Computed values

According to r2SCAN+rVV10 on rescaled r2SCAN geometries, N trapped at a vacancy of C in Ti2AlC (P63/mmc) (N next to 6 Ti, including the vacancy's formation, N taken from NH3 with release of H2, removed C referred to the pure element) (remark: not checked against measurements) has an E_sol (no ZPE) of -1.25 eV and an E_sol incl. r2SCAN ZPE of -1.66 eV. At the LAK on r2SCAN geometries level, an O atom (bonded to 1 Ga and 2 Zn; 3.47 Å from the defect) at interstitial H (charge -1; as a hydroxyl; nearest metals Zn at 2.4 Å, Ga at 2.4 Å, Zn at 2.5 Å, Zn at 2.7 Å and Zn at 2.7 Å) in amorphous Ga-Zn oxide (Ga:Zn = 1:5) (remark: such values missed their lab check; a learned potential made the glass; metals trap two of the electrons, and in HSE06 such forms are almost never as stable as charge +1; includes a lasting rearrangement of the glass) shows a ¹⁷O quadrupolar coupling constant C_Q of 3.07 MHz. At the GGA-PBEsol level, randomly placed interstitial C atoms in Ru2Al3 (I4/mmm) (6.0 per 100 lattice sites) shows an rms displacement u_rms of atoms from their lattice sites of 0.15 Å, a maximum principal strain of any cell against the equal-volume ideal crystal, uncertainty up to 2 percentage points of 1.4 %, an average interstitial–Al coordination number of 2 and an average interstitial–Ru coordination number of 4. At the HSE06 on r2SCAN geometries level, a Ga atom (bonded to 5 O; 3.57 Å from the defect) at an O vacancy (charge 0; the missing O was bonded to 1 In, 1 Ga and 1 Zn; nearest metals Ga at 1.7 Å, Zn at 1.9 Å, In at 2.4 Å, Zn at 3.0 Å and Zn at 3.5 Å) in amorphous InGaZnO_x (In/Ga/Zn molar ratio 4/2/3) (remark: such values missed their lab check; a learned potential made the glass) shows a C_Q (e²qQ/h) of ⁷¹Ga of 19.4 MHz. At the rev-vdW-DF2 level, the band of the C-H stretch of CH3 bonded to Al and Hf (the lower in wavenumber of 2 such; one mode per cell) at the reacting site after the step O-H* + AlMe3 → O-AlMe2* + CH4 on hydroxylated (-111) surface of monoclinic HfO2 with 2.3 terminal OH/nm² and 2.3 bridging OH/nm² (slab model with a cell area of 1.3 nm²) (remark: not checked against measurements; the product may have lower forms) shows an integrated IR absorption intensity per cell, polarised along the surface normal of 9.7 km/mol. According to HSE06 hybrid DFT, the Si-site vacancy in the interface region of Al2O3 on a 4H-SiC(0001) substrate (in 4H-SiC at a depth of 4.0 Å from its C-face (000-1) interface with Al2O3 (no. 2), 4 C in the site's first shell) (remark: one site in one model; a metastable level; the defect moves or rebonds away from this site; includes a wider rearrangement of the stack; involves a charge that breaks a bond of the interface's own; a broken-symmetry spin state; this method missed its lab check) has a (0/-1) charge transition level above the VBM of 4H-SiC of 2.06 eV, a depth of the 0/-1 charge transition level below the conduction band edge of 4H-SiC of 1.07 eV, a (0/-1) charge transition level above the a-Al2O3 VBM of 4.59 eV and an EC − Et (0/-1, a-Al2O3) of 0.84 eV. According to r2SCAN+rVV10, HfO2 + 6.25 at.% La (cation basis), orthorhombic Pbca, antipolar, with 1.56% of O sites empty to balance the dopant charge (polar-phase (001) in-plane lattice, ε∥ = +3%, this phase in its lowest-energy epitaxial orientation, single quasirandom Hf30La2O63 supercell) has a mean Bader charge on La atoms of 2.15 e, a mean Bader charge on Hf atoms of 2.73 e and a mean Bader charge on O atoms of -1.37 e. According to PBEsol on HSE06 geometries, O-site F paired with H in an interstitial position (F_O–H_i) in zircon-type HfO4Si (charge -1, spin 1/2, about C1 symmetry, nucleus: Si with 4 O at 1.62 to 1.63 Å, 2.98 Å from the atom with the most spin) (remark: this charge is never the stable one; the isotropic part lacks core polarization) has an isotropic HFCC of ²⁹Si of -9.98 MHz and an anisotropic HF interaction constant b for ²⁹Si (defined by A∥ = a + 2b) of -0.22 MHz.